When HfTiSn [P-62m] is calculated with MS-B86bl, the average DOS within approximately ±0.4 eV of the Fermi level is 0.676 states/eV per atom. We ran rev-vdW-DF2 on the (10-11) surface of Ti3Nb2Al2 [R-3m] (7.6 Å film) (remark: doubtful: it includes the strain energy of another functional's geometry) and found that its specific surface energy is 2.32 J/m^2. We ran PBEsol on a substitutional gold impurity at the silver site in La₂PdAgGe₂ [P6̄m2, hexagonal] (25% Au doping) (remark: doubtful) and found that its average DOS within approximately ±0.4 eV of the Fermi level is 0.696 states/eV per atom. We ran PBEsol on the ScMoO₂ (101̄0) surface [R3̄m, rhombohedral] (4.4 Å slab) and found that its specific surface energy is 1.18 J/m^2. We ran PBEsol+DMFT on Y₅MoWS₁₂ [C2, monoclinic] and found that its maximum long-time d-shell magnetic moment in the paramagnetic phase is 0.807 μ_B, its highest instantaneous on-site magnetic moment of the d electrons is 1.817 μ_B and its quasiparticle mass enhancement is 1.560. We ran SevenNet-0 (machine-learned potential) on La₃N₂S [P3̄m1, trigonal] and found that its lowest optical phonon frequency at Γ (imaginary shown as negative) is 53.62 cm⁻¹. When the NiAl₁₂ (001) surface [Im3̄, cubic] (7.5 Å slab) is calculated with HSE12s (remark: doubtful: it includes the strain energy of another functional's geometry), the specific surface energy is 0.96 J/m^2. We ran PET-OMat-S (machine-learned potential) on a neutral rhodium antisite on the magnesium site (site 1 of 2) in Mg₂FeRh₄Ge [P4/mmm, tetragonal] (32-atom cell, chemical potentials of the pure elements) and found that its energy of formation is 1.87 eV. When a neutral N interstitial in Sc5In3N8 [Fmm2] (48-atom cell) is calculated with r²SCAN, the computed energy of the lowest unoccupied state relative to the highest occupied state is 0.713 eV. When a substitutional iron impurity at the arsenic site in Ag₃AsO₄ [P4̄3n, cubic] (on 1 of 4 sublattice sites) is calculated with MS1, the average DOS within approximately ±0.4 eV of the Fermi level is 0.151 states/eV per atom, the spin polarization around the Fermi energy is 61.05 %, the M_tot per cell is 2.849 μ_B and the maximum local spin moment is 2.221 μ_B. We ran HSE06 on a neutral nitrogen antisite on the carbon site in Al₄CN₂O [I4̄2m, tetragonal] (supercell size: 40 atoms) and found that its computed largest gap near EF is 2.979 eV and its computed energy of the lowest unoccupied state relative to the highest occupied state is 0.000 eV. When the Ta₂SnSe₄ (100) surface [Imm2, orthorhombic] (5.1 Å slab) is calculated with HSE06, the computed electronic band gap is 0.00 eV. When a substitutional tantalum impurity at the titanium site in ordered inverse spinel Zn₂TiO₄ (on 1 of 4 sublattice sites) is calculated with LDA (remark: doubtful: it includes the strain energy of another functional's geometry), the energy of substitution is 1.49 eV. When Ga substituting for Ti in CaTi2O4 [Cmcm] (1 in 12) is calculated with PET-OMAD-S (machine-learned potential), the energy of substitution is 3.19 eV. When the ordered Ga₀.₅Al₀.₅N (100) surface [Pca2₁, orthorhombic] (8.2 Å slab) is calculated with HSE06@PBE, the computed lowest direct band-gap energy E_dir is 3.443 eV. We ran LDA on a neutral silver-site vacancy (site 1 of 4) in MgAg₈Sn₂ [P1̄, triclinic] (33-atom cell, chemical potentials of the pure elements) (remark: doubtful: it includes the strain energy of another functional's geometry) and found that its energy of formation is 0.78 eV. When the Zr₅Zn (110) surface [P4/mmm, tetragonal] (6.7 Å slab) is calculated with r2SCAN+rVV10+SOC, the average DOS within approximately ±0.2 eV of the Fermi level is 1.365 states/eV per atom. We ran EV93 on the Sc₅BiTe₄ (010) surface [Immm, orthorhombic] (5.8 Å slab) and found that its average DOS within approximately ±0.2 eV of the Fermi level is 0.778 states/eV per atom. When Sr substituting for La (site 1 of 2) in LaAlGe [P63/mmc] (1 in 12) is calculated with r2SCAN+SOC, the energy of substitution is 0.67 eV. We ran SCAN+rVV10 on Sn substituting for Sc (site 3 of 3) in Sc2Se3 [R-3] (1 in 16) and found that its M_tot per cell is 0.999 μ_B and its maximum local spin moment is 0.199 μ_B. When a substitutional bromine impurity at the tellurium site (next to 3 Bi) in a sheet of BiSbSeTe₂ (7.14% Br doping) is calculated with r²SCAN (remark: doubtful), the E_vac − EF is 4.00 eV. When IrRhPt4Al8 [P2/m] is calculated with r²SCAN, the atomic volume is 15.1 Å³ per atom. We ran PBEsol on the Cu₂O (311) surface [Pn3̄m, cubic] (7.6 Å slab) and found that its E_vac − EF is 5.38 eV. Experimentally, Cu2O (Pn-3m) has a work function of 5.15 eV (photoemission). When a slab cut parallel to the (001) plane of Sr₂SbBr (thickness ≈ 10 Å, indexed as {100} in the underlying cubic cell, As substituted for the outermost Sb) is calculated with MS-B86bl, the ionization potential is 3.33 eV.